DFT results

1. HfSiO4 (I41/amd), Cl migration by the vacancy mechanism, path: the lowest for long-range travel, on O's site, paired with a vacancy of O, charge +3: HSE06 (remark: a rival form or path lies close; not checked against measurements) migration volume ΔV_m = ∂E_m/∂P 3.6 Å3, ∂E_m/∂ε_biax in the (001) plane, tensile strain positive -35 meV/%, lowest (signed) strain coefficient of the migration energy among orientations, under uniaxial tension along [100] -159 meV/%, highest change in migration barrier per unit tensile strain over all orientations, uniaxial stress along [100] 126 meV/%
2. Ca atom dissolved interstitially in amorphous SiBCN with 8% H content, charge +2, Fermi level at mid-gap, mean over cells' lowest sites: HSE06 on r2SCAN geometries (remark: not checked against measurements; the glass is a bond-switching model; the guest binds to a flaw of the glass in some cells; the glass settled further in some cells) solution energy referenced to the isolated Ca atom -3.68 eV
3. orthorhombic HfPtSi (No. 62), r2SCAN structure, axes b < a < c: r2SCAN with spin–orbit coupling + Boltzmann transport with a constant mean free path (remark: the same calculation in r2SCAN missed its lab check; its Fermi surface is small, so slight doping could change this greatly; the mean Hall coefficient's sign depends on the scattering that is assumed) weak-field ordinary Hall coefficient at 295 K with the magnetic field along the a axis -131 ×10⁻¹⁰ m³/C, ordinary low-field Hall coefficient R_H for B ∥ b at 295 K (negative for electrons) 87.5 ×10⁻¹⁰ m³/C, initial slope dρ_H/dB of the ordinary Hall resistivity at 295 K for B ∥ c (negative if electron-like) 87.2 ×10⁻¹⁰ m³/C, direction-averaged ordinary low-field Hall coefficient R_H at 295 K (negative for electrons) 14.6 ×10⁻¹⁰ m³/C
4. 3C-silicon carbide, Ta_Si, charge +1, no free-carrier scattering, 1e20 defects/cm³: r2SCAN + T-matrix and Boltzmann transport (remark: this method missed its lab check on dopants that give free carriers; the defect's scattering is probably a little low) mean phonon-defect scattering rate τ⁻¹ at a frequency of 2 THz 3.6 ns⁻¹, mean phonon-defect scattering rate τ⁻¹ at a frequency of 3 THz 58 ns⁻¹, mean phonon-defect scattering rate τ⁻¹ at a frequency of 4 THz 890 ns⁻¹, mean phonon-defect scattering rate τ⁻¹ at a frequency of 6 THz 120 ns⁻¹, mean phonon-defect scattering rate τ⁻¹ at a frequency of 8 THz 86 ns⁻¹, mean phonon-defect scattering rate τ⁻¹ at a frequency of 12 THz 72 ns⁻¹
5. (111) surface of silicon with every outermost atom terminated by a single fluorine atom, etch step (*Si)3SiF + H2O(g) → (*Si)3Si(OH) + HF(g) (H2O replacing F), 1.15 nm² cell: HSE06-D3(BJ)//r2SCAN+rVV10 (remark: its k-points omit Γ, so the gap may be too wide) bottom of the slab's unoccupied states relative to vacuum at the end of the step, with any evolved gas removed -5.15 eV
6. 2H-tungsten diselenide (No. 194), V_Se-Cl_Se complex, 2H polytype, at the measured lattice, charge +1, atom: Cl with 3 W at 2.43 Å, part of the defect: HSE06 ΔSCF on r2SCAN geometries (remark: such values missed their lab check, which had only other elements) ΔE_B(Cl 2p) relative to Cl_Se (q = +1) 0.01 eV
7. Rh_4 on clean AlN(101̄0), lowest form found, unreacted with the surface: rev-vdW-DF2 (remark: the same calculation in r2SCAN+rVV10 missed its lab check; a larger cell may hold a lower, longer shape) average adatom–adatom binding energy per atom of the cluster, isolated-adatom reference (positive = attractive) 0.81 eV, E_detach (one atom to an isolated adatom) 0.96 eV, E_form per atom (vs. bulk metal) 1.62 eV, cohesive energy per atom of the adsorbed cluster, including its bonding to the surface, vs. free atoms (positive = bound) 4.49 eV, ΔE of fission into supported clusters of size 2 and 2 0.85 eV
8. substitutional Cl at the O site in amorphous InGaZnO₄ quenched at 270 K/ps, mean over sites, Fermi level at the conduction band minimum, against ½Cl2 and ½O2: HSE06 (remark: a learned potential made the glass; not checked against measurements) E^f (q = +1) 2.10 eV
9. loss of neutral NH₂ on electron ionization of gas-phase Y(NH₂) to leave Y⁺ and 2 free electrons: CCSD(T)//ωB97X-D3(BJ) (remark: not checked against measurements; a ground state's spin is unsure) 0 K thermochemical threshold energy 10.47 eV
10. reaction of V(O)(OH)₂(OV(O)(OH)₂) with HCl in water to yield V(O)Cl(OH)₂ and V(O)(OH)₃, undissociated molecules at 1 mol/L in pure water, no explicit solvent: ωB97M-V/C-PCM//B3LYP-D4 (remark: checked against only a few measurements) change in Gibbs energy on reaction at 25 °C -13.0 kJ mol⁻¹
11. the second transition state in the aqueous cleavage of the Si-O bond of Si(OH)2F-OSi(OH)3 (a cluster model of SiO2) by water (helped by H3PO4), 3 further explicit waters, etchant at 1 mol/L, associative path; at this point: 2 H transfers: ωB97M-V/SMD//B3LYP-D4 WBI(Si–O_leaving) 0.42, partial charge on the central Si from IAO population analysis 1.93 e, IAO charge on the leaving O -0.94 e
12. second transition state in the aqueous cleavage of the Si-C bond of Si(OSiH3)2(OH)-CH3 (a cluster model of a low-k organosilicate) by F⁻, 3 further explicit waters, etchant at 1 mol/L, associative path; at this point: Si-C breaks and H transfer: ωB97M-V/SMD//B3LYP-D4 WBI(Si–C_leaving) 0.21, partial charge on the central Si from IAO population analysis 1.92 e, IAO charge on the leaving C -1.00 e